Simulation summary

Calculations on a free-standing [100] nanowire (d = 0.46 nm) of WSi2 (tungsten disilicide) [I4/mmm, #139] (4-atom W2Si2 repeat unit) with r2SCAN meta-GGA (remark: not checked against measurements; the relaxation wasn't fully converged; magnetic here, unlike the bulk, perhaps spuriously) yield an excess energy over the bulk crystal (0 K, surplus atoms referred to W metal) of 2.059 eV/atom and an excess energy per nominal surface area (0 K, surplus atoms referred to W metal) of 2.83 J/m².

With RPBE on rescaled r2SCAN geometries, we obtain for a free-standing [100] nanowire (d = 0.49 nm) of NbP (niobium phosphide) [I41md, #109] (4-atom Nb2P2 repeat unit) (remark: not checked against measurements) an excess energy over the bulk crystal (0 K) of 1.528 eV/atom and an excess energy per nominal surface area (0 K) of 1.86 J/m².

Calculations on a free-standing [2-1-10] nanowire (d = 0.58 nm) of MoP (molybdenum phosphide) [P-6m2, #187] (6-atom Mo3P3 repeat unit) with PBEsol on rescaled r2SCAN geometries (remark: not checked against measurements) yield an excess energy over the bulk crystal (0 K) of 1.547 eV/atom and an excess energy per nominal surface area (0 K) of 2.54 J/m².

Calculations on a free-standing 2.94 nm thick (111) film of Pt [Fm-3m] (13 atomic layers) with DFT (PBEsol) (remark: not checked against measurements) yield an excess energy over the bulk crystal (0 K) of 0.117 eV/atom and an excess energy per nominal surface area (0 K) of 1.84 J/m².

With PBEsol on rescaled r2SCAN geometries, we obtain for an unsupported (001) film with a thickness of 2.36 nm, made of NbAs (niobium arsenide) [I41md, #109] (16-atomic-layer slab, asymmetrically terminated, topmost layer Nb) (remark: not checked against measurements) an excess energy over the bulk crystal (0 K) of 0.202 eV/atom and an excess energy per nominal surface area (0 K) of 2.19 J/m².

With RPBE on rescaled r2SCAN geometries, we obtain for a free-standing 0.72 nm thick (100) film of NiAl [Pm-3m] (5 atomic layers, both faces Al-terminated) (remark: not checked against measurements) an excess energy over the bulk crystal (0 K, surplus atoms referred to Al metal) of 0.274 eV/atom and an excess energy per nominal surface area (0 K, surplus atoms referred to Al metal) of 1.29 J/m².

With RPBE on rescaled r2SCAN geometries, we obtain for a free-standing [100] nanowire (d = 0.59 nm) of RhSi (rhodium silicide) [P213, #198] (10-atom Rh5Si5 repeat unit) (remark: not checked against measurements; partly reconstructed from the ideal cut) an excess energy over the bulk crystal (0 K) of 0.729 eV/atom and an excess energy per nominal surface area (0 K) of 1.31 J/m².

Calculations on an unsupported (11-20) film with a thickness of 0.68 nm, made of Ru (ruthenium metal) [P63/mmc, #194] (5 monolayers) with PBEsol on rescaled r2SCAN geometries (remark: not checked against measurements) yield an excess energy over the bulk crystal (0 K) of 0.949 eV/atom and an excess energy per nominal surface area (0 K) of 3.84 J/m².

With r2SCAN meta-GGA, we obtain for a free-standing [100] nanowire (d = 1.2 nm) of TaP (tantalum phosphide) [I41md, #109] (24-atom Ta12P12 repeat unit) (remark: not checked against measurements; magnetic here, unlike the bulk, perhaps spuriously; not relaxed again in its lowest spin state) an excess energy over the bulk crystal (0 K) of 0.864 eV/atom and an excess energy per nominal surface area (0 K) of 2.64 J/m².

Calculations on a free-standing 0.91 nm thick (110) film of MoSi2 [I4/mmm] (4 atomic layers) with PBEsol on rescaled r2SCAN geometries (remark: not checked against measurements) yield an excess energy over the bulk crystal (0 K) of 0.446 eV/atom and an excess energy per nominal surface area (0 K) of 2.43 J/m².

With RPBE on rescaled r2SCAN geometries, we obtain for a free-standing [0001] nanowire (d = 0.79 nm) of Pd2Si (palladium silicide) [P-62m, #189] (12-atom Pd8Si4 repeat unit) (remark: not checked against measurements) an excess energy over the bulk crystal (0 K) of 0.684 eV/atom and an excess energy per nominal surface area (0 K) of 1.48 J/m².

With PBEsol on rescaled r2SCAN geometries, we obtain for a free-standing 0.83 nm thick (111) film of Cu [Fm-3m] (4 atomic layers) (remark: not checked against measurements) an excess energy over the bulk crystal (0 K) of 0.276 eV/atom and an excess energy per nominal surface area (0 K) of 1.61 J/m².